DFT results

formula & space group & method & result \\
\hline
Ca2AgSn & Fm-3m & r²SCAN & states at Fermi level with spin-orbit coupling 0.50 per eV per atom \\
Ca₃Au₄In & R3̄m & r²SCAN & states at Fermi level with spin-orbit coupling 0.41 per eV per atom \\
Ca2PdSn2 & P4/mbm & r²SCAN & states at Fermi level with spin-orbit coupling 0.24 per eV per atom \\
Tl & Fm3̄m & r²SCAN & states at Fermi level with spin-orbit coupling 0.54 per eV per atom \\
Cs3Cu2NpBr9 & C2/m & r2SCAN+rVV10 & states at Fermi level with spin-orbit coupling 0.30 per eV per atom \\
Y₃SbAs₂ & P3̄m1 & r2SCAN+rVV10 & states at Fermi level with spin-orbit coupling 0.12 per eV per atom \\
LaIr2SnSb & P4/nmm & r²SCAN & states at Fermi level with spin-orbit coupling 0.51 per eV per atom \\
CaAuInGa & C2/m & r²SCAN & states at Fermi level with spin-orbit coupling 0.28 per eV per atom \\
Y₂PtCu & Pmc2₁ & r²SCAN & states at Fermi level with spin-orbit coupling 0.60 per eV per atom; cohesive energy with spin-orbit coupling 5.12 eV/atom \\
Zr₄PtAg & P4/mmm & r²SCAN & states at Fermi level with spin-orbit coupling 0.49 per eV per atom \\
WCrCo2 & P4/mmm & r²SCAN & states at Fermi level with spin-orbit coupling 0.53 per eV per atom; cohesive energy with spin-orbit coupling 4.86 eV/atom \\
NdPdScTe3 & P21/m & r2SCAN+rVV10 & states at Fermi level with spin-orbit coupling 0.06 per eV per atom \\
Pt4Cu3 & R3 & r²SCAN & states at Fermi level with spin-orbit coupling 0.77 per eV per atom; cohesive energy with spin-orbit coupling 4.74 eV/atom \\
HfPd6In5 & Cmmm & r²SCAN & states at Fermi level with spin-orbit coupling 0.32 per eV per atom \\
Gd₃OsAl₃Ge₂ & P6̄2m & r²SCAN & states at Fermi level with spin-orbit coupling 0.22 per eV per atom \\
Hf₄ZrMo & C2/m & r²SCAN & states at Fermi level with spin-orbit coupling 1.09 per eV per atom \\